Computed values

## ordered Hf0.25Ti0.75 (Pmmn, #59)
r2SCAN results
mean interband ε2 from 800 to 2500 nm: 40

## Ta10Ge6C (P-31m, #162)
r2SCAN results
mean interband ε2 from 800 to 2500 nm: 44

## Sn2CuSc6 (P-62m, #189)
r2SCAN results
mean interband ε2 from 800 to 2500 nm: 24

## Mn3Ti3SiAs2 (P-62m, #189)
r2SCAN results
mean interband ε2 from 800 to 2500 nm: 31

## Mo2W4VNb (P-4m2, #115)
r2SCAN results
mean interband ε2 from 800 to 2500 nm: 32

## SnCu2GeAs4 (I-4, #82)
r2SCAN results
mean interband ε2 from 800 to 2500 nm: 16

## Sn4GaPd3Y2 (P-4m2, #115)
r2SCAN results
mean interband ε2 from 800 to 2500 nm: 28

## In2LaBa2Sb4 (C2/m, #12)
r2SCAN+rVV10 results
mean interband ε2 from 800 to 2500 nm: 8.7

## Hf5ScC6 (C2/m, #12)
r2SCAN results
mean interband ε2 from 800 to 2500 nm: 27

## Mo3V8Ti (P3m1, #156)
r2SCAN results
mean interband ε2 from 800 to 2500 nm: 55

## ZnAu2Ag6 (C2/m, #12)
r2SCAN results
mean interband ε2 from 800 to 2500 nm: 23

## Sc3Ge2 (P4/mbm, #127)
r2SCAN results
mean interband ε2 from 800 to 2500 nm: 22

## NiHf2GeSi (C2/m, #12)
r2SCAN results
mean interband ε2 from 800 to 2500 nm: 27

## BaRh3Si2 (Imma)
r2SCAN results
mean interband ε2 from 800 to 2500 nm: 17

## Cu2Ni5Mo (I4/mmm, #139)
r2SCAN results
mean interband ε2 from 800 to 2500 nm: 62

## Ir4Rh (I4/m, #87)
r2SCAN results
mean interband ε2 from 800 to 2500 nm: 56

## RbPTeSe3 (C2/m, #12)
r2SCAN+rVV10 results
mean interband ε2 from 800 to 2500 nm: 2.6

## TiY5P6 (C2/m, #12)
r2SCAN results
mean interband ε2 from 800 to 2500 nm: 7.1

## RhSr6Na2 (Fm-3m, #225)
r2SCAN results
mean interband ε2 from 800 to 2500 nm: 28

## niobium(IV) selenide (R-3m, #166)
r2SCAN+rVV10 results
mean interband ε2 from 800 to 2500 nm: 14

## Sc2MnInC (P4/mmm)
r2SCAN results
mean interband ε2 from 800 to 2500 nm: 18

## Rh4Ti3Mg (R-3m, #166)
r2SCAN results
mean interband ε2 from 800 to 2500 nm: 25

## Cr2VSi (P42/mmc, #131)
r2SCAN results
mean interband ε2 from 800 to 2500 nm: 45

## Sn2Hf5C3 (R-3m, #166)
r2SCAN results
mean interband ε2 from 800 to 2500 nm: 25